Computed values

## Y3Pt2AuZn3 (P-62m), (10-10) surface, 12.6 Å film
r2SCAN+SOC results
remark: doubtful: it includes the strain energy of another functional's geometry
surface energy: 1.60 J/m²

## Sc2IrCo (Fm-3m, no. 225), (1 1 0) surface plane, d_slab = 6.7 Å
r2SCAN meta-GGA results
surface energy: 1.98 J/m²

## lanthanum vanadate (I41/a, no. 88), (0 0 1) surface plane, d_slab = 14.8 Å
SCAN+rVV10 results
remark: doubtful: it includes the strain energy of another functional's geometry
surface energy: 0.88 J/m²

## Sc2Cu2In (P4/mbm, no. 127), (1 0 0) surface plane, d_slab = 14.3 Å
optB86b-vdW results
remark: doubtful: it includes the strain energy of another functional's geometry
surface energy: 1.64 J/m²

## RuRh (P-3m1, no. 164), (10-11) surface plane, d_slab = 9.0 Å
r2SCAN meta-GGA results
surface energy: 3.14 J/m²

## Mg2ZrIr3 (Cmmm, no. 65), (0 1 0) surface plane, d_slab = 6.7 Å
PET-OMAD-S (machine-learned potential) results
surface energy: 2.23 J/m²

## CoNi2B (Cmcm, no. 63), (1 1 0) surface plane, d_slab = 12.9 Å
DFT (PBEsol) results
surface energy: 2.83 J/m²

## K3F2Br (Immm), (100) surface, 6.4 Å film
r2SCAN+SOC results
remark: doubtful: it includes the strain energy of another functional's geometry
surface energy: 0.33 J/m²

## Ta4Pd (Fmmm), (001) surface, 11.1 Å film
HISS results
remark: doubtful: it includes the strain energy of another functional's geometry
surface energy: 2.82 J/m²

## IrBiP (P21/c, no. 14), (0 0 1) surface plane, d_slab = 5.9 Å
r2SCAN meta-GGA results
surface energy: 1.10 J/m²

## D03 Fe3Ge, (1 1 0) surface plane, d_slab = 4.0 Å
DFT (PBEsol) results
surface energy: 2.13 J/m²

## Ta3W3Mo2 (Immm, no. 71), (1 0 0) surface plane, d_slab = 8.0 Å
PET-OMat-S (machine-learned potential) results
surface energy: 3.47 J/m²

## Sc2Pd2Ag (P4/mbm, no. 127), (1 0 0) surface plane, d_slab = 14.7 Å
SOGGA results
remark: doubtful: it includes the strain energy of another functional's geometry
surface energy: 1.62 J/m²

## NbRh (P21/m, no. 11), (1 1 0) surface plane, d_slab = 9.5 Å
DFT (PBEsol) results
surface energy: 2.51 J/m²

## Mg2Ir3Sb (P-3m1), (10-10) surface, 7.7 Å film
HISS results
remark: doubtful: it includes the strain energy of another functional's geometry
surface energy: 1.90 J/m²

## WAu (Pm-3m, no. 221), (1 1 0) surface plane, d_slab = 13.6 Å
EAM (force field) results
surface energy: 1.09 J/m²

## LaAgZn2 (Fm-3m, no. 225), (1 1 0) surface plane, d_slab = 9.7 Å
HSE06 hybrid DFT results
remark: doubtful: it includes the strain energy of another functional's geometry
surface energy: 0.88 J/m²

## CoPt5 (Cmmm, no. 65), (0 1 0) surface plane, d_slab = 11.6 Å
N12 results
remark: doubtful: it includes the strain energy of another functional's geometry
surface energy: 1.90 J/m²

## KNaTeBr6 (P312, no. 149), (11-20) surface plane, d_slab = 7.3 Å
DFT-LDA results
remark: doubtful: it includes the strain energy of another functional's geometry
surface energy: 0.27 J/m²

## BaAu4As2 (C2/m, no. 12), (1 0 0) surface plane, d_slab = 12.0 Å
HISS results
remark: doubtful: it includes the strain energy of another functional's geometry
surface energy: 0.53 J/m²

## Ir5Pt (P4/mmm, no. 123), (1 1 0) surface plane, d_slab = 7.7 Å
DFT (PBEsol) results
surface energy: 3.15 J/m²

## Ti2RuSi2 (P4/mbm, no. 127), (1 0 0) surface plane, d_slab = 6.1 Å
HSE06 hybrid DFT results
remark: doubtful: it includes the strain energy of another functional's geometry
surface energy: 2.59 J/m²

## FeCo7 (P-6m2, no. 187), (11-20) surface plane, d_slab = 6.1 Å
PET-OMat-S (machine-learned potential) results
surface energy: 2.55 J/m²

## Nb5Pt4Cu (P4/mmm, no. 123), (1 1 0) surface plane, d_slab = 3.9 Å
SevenNet-0 (machine-learned potential) results
surface energy: 1.61 J/m²

## TiIr2RhAl4 (R-3m), (11-20) surface, 10.7 Å film
HISS results
remark: not the ground state; doubtful: it includes the strain energy of another functional's geometry
surface energy: 1.90 J/m²

## PtPd8Zn2 (C2/m), (100) surface, 20.1 Å film
mBEEF results
remark: doubtful: it includes the strain energy of another functional's geometry
surface energy: 1.62 J/m²

## TaNb2VN4 (P3m1, no. 156), (11-20) surface plane, d_slab = 4.3 Å
MACE-MPA-0 (machine-learned potential) results
surface energy: 2.27 J/m²

## Co2Cu5 (C2/m), (001) surface, 7.6 Å film
DFT (PBEsol) results
surface energy: 3.04 J/m²

## aluminum diboride (P6/mmm, no. 191), (10-11) surface plane, d_slab = 6.1 Å
optB88-vdW results
remark: doubtful: it includes the strain energy of another functional's geometry
surface energy: 1.83 J/m²

## SrPdAuSn2 (P4/nmm, no. 129), (1 0 0) surface plane, d_slab = 7.0 Å
PET-MAD-S 1.6 (machine-learned potential) results
surface energy: 0.76 J/m²

## ScZrIn (P63/mmc, no. 194), (10-10) surface plane, d_slab = 8.6 Å
DFT (PBEsol) results
surface energy: 1.51 J/m²

## BaCa3Se4 (P4/mmm, no. 123), (1 1 0) surface plane, d_slab = 12.2 Å
r2SCAN meta-GGA results
surface energy: 0.31 J/m²